Computed values

According to rev-vdW-DF2, SiI3OCH(CH3)2 adsorbate on the silicon-terminated (111) face of TiSi2 in the C54 structure has a nearest-neighbour I_ads–Ti_surf distance of 3.18 Å, an intra-adsorbate C–C bond length of 1.52 Å, an adsorbate C–O bond length of 1.47 Å, an adsorbate O–Si bond length of 1.62 Å and a max. Si-I bond length (adsorbate) of 2.56 Å.

According to rev-vdW-DF2, TiI4 adsorbed on N/Ti-terminated TiN(100) (remark: an adsorbed state has a lower form, perhaps behind a barrier) has a nearest-neighbour I_ads–Ti_surf distance of 3.03 Å and a max. Ti-I bond length (adsorbate) of 2.69 Å.